Calculations on an O atom (neighbours Zn at 2.07 Å (which has 4 O), In at 2.15 Å (5 O), In at 2.20 Å (5 O), In at 2.25 Å (5 O); 3.34 Å from the defect) at an O vacancy (charge +2; the missing O was bonded to 3 In and 1 Zn; nearest metals Zn at 1.9 Å, In at 1.9 Å, In at 2.6 Å, In at 2.9 Å and In at 3.0 Å) in amorphous In-Ga-Zn-O (In:Ga:Zn = 3:1:2) with DFT (r2SCAN) (remark: not checked against measurements; a learned potential made the glass; without the cell's charged background, about 0.2 eV higher per unit of positive charge; with the core hole its sign may differ) yield an initial-state contribution to the O 1s binding energy shift from the average over O atoms in the defect-free film of 0.79 eV and an initial-state ΔBE(O 1s) vs. the same atom without the defect of 0.70 eV. With optB88-vdW//r2SCAN+rVV10, we obtain for an inhibitor layer of butylphosphonic acid (bound by BuPO3H2 → PC4H10O3* + ½ H2) on Ru (0001), bare (1.57 nm² cell) (remark: r2SCAN+rVV10 missed its lab check on layers' densities and losses) a differential reaction energy per molecule between coverages of 3.8 and 4.4 nm⁻² of -2.30 eV, a differential reaction energy per molecule between coverages of 4.4 and 5.1 nm⁻² of -1.57 eV, a differential reaction energy per molecule between coverages of 5.1 and 5.7 nm⁻² of -1.11 eV and a differential reaction energy per molecule between coverages of 5.7 and 6.3 nm⁻² of 3.41 eV. Calculations on a vanadium-for-C substitution in 4H-SiC (4H polytype, quasi-cubic (k) C site, neutral, 3 unpaired electrons, V relaxed off the site, like an interstitial beside a vacancy) with hybrid DFT (HSE06) (remark: from a small supercell, whose images affect the defect strongly) yield an interatomic distance from V to each of its 2nd to 3rd nearest C among the neighbours of V and of its original site of 2.20 Å, a V–C bond-stretching force constant k (2nd–3rd closest C among the neighbours of V and of its original site) of 6.2 eV/Å², a vanadium–silicon separation for the 4th closest Si in the combined coordination environment of V and its unrelaxed site of 2.81 Å and a stretching constant k(V–Si) for the 4th nearest Si among atoms neighboring V or its starting site of -0.8 eV/Å². With RPBE//rev-vdW-DF2, we obtain for the HCO adsorbate on the Co/Si-terminated CoSi(100) slab with a pre-existing Si adlayer of 13.7 atoms nm⁻² (1.17 nm² cell) (remark: the same calculation in rev-vdW-DF2 missed its lab check on clean surfaces; the surface itself rearranges) a reaction energy to form it from the gases CH4, H2O and H2 of 1.28 eV. With transition-state theory on ωB97M-V//r2SCAN+rVV10, we obtain for the reaction Mo(cht)(CO)2* + H2 → MoH(cht)(CO)2* + H* (with that H on an atom that held the fragment) on a-Si3N4 (NH2: 4.3 nm⁻², NH: 4.3 nm⁻²) after Mo(cht)(CO)3(g) → Mo(cht)(CO)2(ads) + CO(g) (1.16 nm² cell, gas at 10 Pa) (remark: not checked against measurements; a lower path may exist; its edge-sharing tetrahedra may be unusually reactive; one patch of a glass that a learned potential made; other bonds change too; the adsorbed and transition states count from slightly different forms of the surface; the product can fall back, so it assumes a further step that takes 1 s; the reference surface relaxed to a lower form; the slab has a lower form; with estimated vibrations) a lg(r_net / s⁻¹) per site, competing pathways excluded, T = 150 °C of -18.7, a lg(r_net / s⁻¹) per site, competing pathways excluded, T = 250 °C of -17.2, a lg(r_net / s⁻¹) per site, competing pathways excluded, T = 350 °C of -16.2 and a lg(r_net / s⁻¹) per site, competing pathways excluded, T = 450 °C of -15.5. With LAK on r2SCAN geometries, we obtain for an O atom (bonded to 3 Ga; 2.90 Å from the defect) at interstitial H (charge -1; as H on metal; nearest metals Ga at 1.7 Å, Ga at 1.8 Å, Ga at 2.3 Å, Ga at 2.8 Å and In at 3.3 Å) in amorphous indium-gallium oxide (1:5 In:Ga) (remark: such values missed their lab check; a learned potential made the glass; usually not the lowest form at this charge) a ¹⁷O QCC (C_Q) of 4.36 MHz. With rev-vdW-DF2, we obtain for the reaction TiCpCl3* + AlH(CH3)2* → TiCpCl2* + AlH(CH3)2Cl* on Al-terminated Al3Ti(110) a stretched Ti-Cl bond length in the TS geometry (bond breaking) of 3.09 Å, a forming Cl-Al bond distance at the TS of 3.38 Å, a magnitude of the imaginary frequency at the transition state in the rigid-slab approximation of 52 cm-1, a net Bader charge of the adsorbate at the transition state of -2.05 e and an E_ZPE(TS) − E_ZPE(IS) of 0.00 eV. Calculations on cubic Ge in Fd-3m (in biaxial tension in (110), equal strains in the plane, free along its normal) with DFT (PBEsol) (remark: not checked against measurements) yield a theoretical strength σth under biaxial loading (first maximum of true stress vs. strain) of 11.1 GPa and a biaxial engineering strain at peak stress of 14 %. Calculations on an O atom (bonded to 1 In, 1 Ga and 2 Zn; 3.89 Å from the defect) at interstitial H (charge -1; as a hydroxyl; nearest metals Ga at 2.4 Å, Zn at 2.5 Å, In at 2.5 Å, Zn at 3.0 Å and In at 3.0 Å) in a-InGaZnO4 at a low density of 4.75 g/cm³ with DFT (r2SCAN) (remark: not checked against measurements; a learned potential made the glass; it may ionize in a larger cell; metals trap two of the electrons, and in HSE06 such forms are almost never as stable as charge +1; without the cell's charged background, about 0.2 eV higher per unit of positive charge; with the core hole its sign may differ) yield an initial-state contribution to the O 1s binding energy shift from the average over O atoms in the defect-free film of 0.09 eV and an initial-state ΔBE(O 1s) vs. the same atom without the defect of 0.04 eV. Calculations on the gas-phase reaction [BCl2(OMe)]2 → 2 BCl2(OMe) with ωB97M(2)//PBE0-D3(BJ) (remark: not checked against measurements) yield a ΔH_298K of dissociation of 38.6 kJ/mol. With hybrid DFT (HSE06), we obtain for the hydrogen interstitial (H_i) in the vicinity of the interface between HfO2/SiO2 and Si0.75Ge0.25(001) coherently strained to silicon (0.6 Å into the amorphous SiO2 from interface 4, the lower (001) face of Si0.75Ge0.25 against SiO2, bonded to 2 Si at charge +1, bonded to 1 Si at charge -1) (remark: one site in one model; its depth differs with its charge) a total spin magnetisation in charge state -1 of 0.00 μ_B, a shortest bond length of the H atom, to Si, charge state -1 of 1.562 Å and a Q(H) from IAO analysis, charge state -1 of -0.23 e. Calculations on a Ga atom (bonded to 5 O; 2.43 Å from the defect) at interstitial H (charge +1; as a hydroxyl; nearest metals Ga at 2.3 Å, Ga at 2.4 Å, Ga at 2.5 Å, Ga at 2.7 Å and Ga at 3.1 Å) in amorphous Ga2O3 with HSE06 on r2SCAN geometries (remark: such values missed their lab check; a learned potential made the glass) yield a C_Q (e²qQ/h) of ⁷¹Ga of 22.0 MHz. Calculations on a Zn atom (neighbours O at 1.95, 2.00 and 2.03 Å; H at 1.69 Å; nearest metal In at 2.85 Å; 1.69 Å from the defect) at interstitial H (charge -1; as H on metal; nearest metals Zn at 1.7 Å, In at 1.9 Å, Ga at 2.9 Å, Zn at 3.4 Å and Zn at 3.5 Å) in amorphous In-Ga-Zn-O (In:Ga:Zn = 1:1:2) with DFT (r2SCAN) (remark: not checked against measurements; a learned potential made the glass; usually not the lowest form at this charge; without the cell's charged background, about 0.2 eV higher per unit of positive charge; with the core hole its sign may differ) yield an initial-state contribution to the Zn 1s binding energy shift from the average over Zn atoms in the defect-free film of 0.71 eV and an initial-state ΔBE(Zn 1s) vs. the same atom without the defect of 0.54 eV. With r2SCAN+rVV10, we obtain for sphalerite-structure GaN:(Zn,Nb) with 4.17 at.% Zn and 2.08 at.% Nb relative to all cations (stress-free, one quasi-random Ga45Zn2NbN48 cell) a cell volume per cation of 22.81 Å3. With r2SCAN+rVV10, we obtain for the etch step HCl(g) → Cl (on 1 Hf) + H (on 1 O) (HCl splitting its H-Cl bond, starting over Hf and O) on fluorinated monoclinic HfO2(001), with 7.6 bridging F per nm² (1.06 nm² cell) (remark: the surface is metastable, as it has a lower form) a ZPVE correction to ΔE_rxn (product relative to separated reactants) of 0.14 eV. With DD-RSH-CAM, we obtain for the Sn(W) defect in tungstenite (WS2) in P6_3/mmc (remark: a lower state may be missing) a highest stable charge q of 0.00 e.